First-principles data

Crystal; Theory; Schottky barrier height for electrons [eV]
Bi(0001) bonded to Li2O(111); r2SCAN+rVV10 with HSE06 band edges; 5.18